formula & space group & system & functional & ionization potential [eV] \\
\hline
Al$_2$AsInP$_2$ & I$\bar{4}$m2 & (100) slab, 8.0 Å thick film & HISS & 6.1 \\
Cs$_2$Pd$_3$S$_4$ & Fmmm & (110) slab, 5.4 Å thick film & DFT-r2SCAN & 3.3 \\